Y<sub>5</sub>Ir<sub>2</sub>In<sub>4</sub> (space group Pbam)
functional: HISS
density of states within about 0.4 eV of the Fermi level: 0.397 states/eV per atom

pentavanadium octasulfide (space group C2/m), ruthenium incorporated on the vanadium sublattice (site 1 of 3), 1 out of 10
functional: r2SCAN
density of states within about 0.4 eV of the Fermi level: 0.466 states/eV per atom
spin polarisation near the Fermi level: 8.36 %
net spin moment of the cell: 8.989 μB
largest spin moment on one atom: 1.648 μB

Ga4PAs2Sb (space group P-42m)
functional: LDA
calculated gap between filled and empty levels: 0.143 eV

V<sub>2</sub>NiCu (110) (space group P4/mmm), 5.3 Å thick film
functional: HSE06
remark: doubtful: it includes the strain energy of another functional's geometry
surface energy: 2.5 J/m2

FeCoPtNi (space group I-4m2)
functional: PBEsol
lowest optical phonon at the zone centre (negative if imaginary): 168.9 cm⁻¹

Ba<sub>3</sub>Se<sub>2</sub>Po (space group P-3m1), neutral hydrogen interstitial, supercell size: 24 atoms
functional: HSE06+SOC
remark: doubtful: the run may have ended in a false, metastable or unconverged electronic or spin state
calculated widest gap near the Fermi level: 0.665 eV
calculated gap between filled and empty levels: 0.000 eV
net spin moment of the cell: 0.477 μB
largest orbital moment on one atom, in size: 0.011 μB

Ta<sub>3</sub>Mo (space group Pmma), neutral tantalum monovacancy (site 1 of 3), supercell size: 32 atoms
functional: PBEsol
density of states within about 0.4 eV of the Fermi level: 1.050 states/eV per atom

Ti<sub>6</sub>CoIn<sub>2</sub> (space group P-62m), tin incorporated on the indium sublattice, 1 out of 6
functional: r2SCAN
density of states within about 0.4 eV of the Fermi level: 1.124 states/eV per atom

SrCuSF (space group P4/nmm), (100) surface, 5.8 Å film
functional: HSE06+BSE
binding energy of the lowest direct exciton: 1.182 eV
energy of the lowest bright exciton: 1.465 eV

Ru<sub>3</sub>Sn<sub>7</sub> (space group Im-3m), cadmium incorporated on the tin sublattice (4-fold site), 1 out of 28
functional: r²SCAN+D3(BJ)-ATM
calculated gap between filled and empty levels: 0.000 eV

Ta4In (space group I4/m), (001) surface, 6.9 Å film
functional: PBEsol
density of states within about 0.2 eV of the Fermi level: 0.906 states/eV per atom

VMo<sub>3</sub>N<sub>4</sub> (space group P-6m2)
functional: PBEsol
density of states within about 0.4 eV of the Fermi level: 0.365 states/eV per atom

InAlP2 (space group Pm), Si substituting for P (site 1 of 6), 1 in 12
functional: HSE06
remark: doubtful: it includes the strain energy of another functional's geometry
substitution energy: 2.3 eV

V<sub>10</sub>Si<sub>6</sub>C (space group P-31m), neutral vanadium monovacancy (site 1 of 3), supercell size: 34 atoms
functional: LDA
density of states within about 0.4 eV of the Fermi level: 0.692 states/eV per atom

molybdenum diphosphide (space group Cmc2<sub>1</sub>), platinum incorporated on the molybdenum sublattice, 1 out of 12
functional: OFR2
remark: doubtful: it includes the strain energy of another functional's geometry
substitution energy: 2.1 eV

AlB2-type VB2 (space group P6/mmm)
functional: LDA (VWN)
density of states within about 0.4 eV of the Fermi level: 0.401 states/eV per atom

Hf<sub>4</sub>NiSi (space group P4/mcc), aluminum incorporated on the nickel sublattice, 1 out of 4
functional: r2SCAN
density of states within about 0.4 eV of the Fermi level: 0.878 states/eV per atom

W3Ag (space group Immm), (010) surface, 6.6 Å film
functional: PBEsol
density of states within about 0.2 eV of the Fermi level: 0.987 states/eV per atom

HfCo<sub>2</sub>Al<sub>5</sub> (space group I4/mmm)
functional: N12
density of states within about 0.2 eV of the Fermi level: 0.476 states/eV per atom

BaPdO<sub>3</sub> (010) (space group C2/m), 5.6 Å thick film
functional: r2SCAN
ionization energy: 4.8 eV

CrFCl<sub>2</sub> (space group Immm), bromine incorporated on the chlorine sublattice, 1 out of 16
functional: r2SCAN
net spin moment of the cell: 0.000 μB
largest spin moment on one atom: 2.530 μB

MgPtPdAl (space group F-43m), (110) surface, 17.4 Å film
functional: optB88-vdW
density of states within about 0.2 eV of the Fermi level: 0.380 states/eV per atom

Sc3GaN4 (space group P-43m)
functional: r2SCAN
onset of strong absorption (10 per μm): 3.620 eV
reflectance at 589 nm: 20.50 %
refractive index at 589 nm: 2.655
extinction coefficient at 589 nm: 0.000
refractive index at 193 nm: 2.378
extinction coefficient at 193 nm: 1.741

potassium cyanide (010) (space group Cc), 4.4 Å thick film
functional: HSE06
calculated band gap: 7.0 eV

BaNiGa<sub>2</sub> (11-20) (space group R-3m), 10.4 Å thick film
functional: WC
calculated band gap: 0.0 eV

TaCo2Al (space group Fm-3m), Ru substituting for Co, 1 in 16
functional: PBEsol+DMFT
largest lasting moment of a d shell in the paramagnet: 0.722 μB
largest instantaneous moment of a d shell: 1.497 μB

spinel manganese gallate
functional: HSE06
remark: not the ground state
formation energy: -2.0 eV/atom

W<sub>2</sub>SSe<sub>2</sub>Te (space group P3m1), arsenic incorporated on the selenium sublattice (site 2 of 2), 1 out of 8
functional: TASK
calculated widest gap near the Fermi level: 0.688 eV
calculated gap between filled and empty levels: 0.000 eV

Ca<sub>2</sub>Ni<sub>6</sub>CuAg<sub>3</sub> (space group Imm2)
functional: PET-OMat-S (machine-learned potential)
transverse speed of sound in a polycrystal: 2.652 km/s
elastic Debye temperature: 351.1 K

Ca<sub>2</sub>TiRh<sub>4</sub>As<sub>3</sub> (space group P-4m2), phosphorus incorporated on the arsenic sublattice (4-fold site), 1 out of 9
functional: HSE06
substitution energy: -0.2 eV

Mg<sub>2</sub>InSbN<sub>4</sub> (space group Pmn2<sub>1</sub>), germanium incorporated on the antimony sublattice, 1 out of 4
functional: vdW-DF2
remark: doubtful: it includes the strain energy of another functional's geometry
substitution energy: 0.1 eV

Mg<sub>5</sub>Pt<sub>6</sub>Al (space group Immm), neutral platinum-on-magnesium antisite (site 2 of 3), supercell size: 24 atoms
functional: HSE12
density of states within about 0.4 eV of the Fermi level: 0.179 states/eV per atom